{"compound": "triclinic InSeO4H", "space_group": "P-1, triclinic", "method": "r²SCAN", "centroid of the In-projected phonon DOS [1/cm]": 163, "centroid of the H-projected phonon DOS [1/cm]": 1633, "centroid of the Se-projected phonon DOS [1/cm]": 255, "centroid of the O-projected phonon DOS [1/cm]": 428}
{"compound": "rhombohedral WCoZn2O6", "space_group": "R3, rhombohedral", "system": "T/K = 300", "method": "r2SCAN+U", "phonon frequency at 50% of cumulative κ_lat (grain size 100 nm) [1/cm]": 80, "phonon frequency at 90% of cumulative κ_lat (grain size 100 nm) [1/cm]": 298}
{"compound": "monoclinic CaGeSe2", "space_group": "Pm, monoclinic", "method": "r2SCAN and r2SCAN+rVV10", "remark": "signs depend on the cell's orientation", "EO coefficient r62 [pm/V]": -70.6, "EO coefficient r33 [pm/V]": 20.9, "EO coefficient r11 [pm/V]": -13.1, "EO coefficient r21 [pm/V]": -12.6, "EO coefficient r31 [pm/V]": 4.45, "EO coefficient r13 [pm/V]": -3.40}
{"compound": "trigonal Te", "space_group": "P3_121, trigonal", "method": "r2SCAN with spin–orbit coupling", "remark": "The undoped crystal's own electrons and holes change the coefficient by 10 μV/K or more up to 10¹⁸ per cm³ at 300 K, up to 10¹⁹ at 600 K and up to 10²⁰ at 900 K, and the second set's often at heavier doping and lower temperature too. Those values hang on the gap, and on giving electrons and holes the same relaxation time. r2SCAN usually makes a gap too narrow. HSE06 gives these bands a gap of 0.37 eV", "intrinsic carrier concentration at 300 K [cm⁻³]": 1e+17, "intrinsic carrier concentration at 600 K [cm⁻³]": 2.1e+18, "intrinsic carrier concentration at 900 K [cm⁻³]": 1.3e+19}
{"compound": "triclinic CuP4O11", "space_group": "P-1, triclinic", "method": "r²SCAN", "remark": "without LO-TO splitting", "highest phonon wavenumber at q = 0 (without LO–TO splitting) [1/cm]": 1371}
{"compound": "trigonal InGeSe3", "space_group": "P-31m, trigonal", "system": "T/K = 600", "method": "r2SCAN+rVV10", "100 × F_cubic/F_harmonic at classical thermal displacements": 25, "percent of heat-carrying phonon scattering due to four-phonon processes": 11, "coherence contribution to lattice thermal conductivity in percent": 10}
{"compound": "monoclinic CuGe2P3", "space_group": "Cc, monoclinic", "system": "mobile electrons", "method": "HSE06 with spin–orbit coupling", "max. power factor/τ (Seebeck magnitude ≥ 100 μV/K, T = 300 K) [×10¹⁰ W/(m K² s)]": 4.4, "max. power factor/τ (Seebeck magnitude ≥ 100 μV/K, T = 600 K) [×10¹⁰ W/(m K² s)]": 23}
{"compound": "chalcopyrite GaLiTe2", "system": "mobile electrons", "method": "HSE06 with spin–orbit coupling", "S at carrier concentration 1e+18 cm⁻³ and T = 600 K [μV K⁻¹]": -679, "S at carrier concentration 1e+19 cm⁻³ and T = 600 K [μV K⁻¹]": -482, "S at carrier concentration 1e+20 cm⁻³ and T = 600 K [μV K⁻¹]": -290, "S at carrier concentration 1e+21 cm⁻³ and T = 600 K [μV K⁻¹]": -126}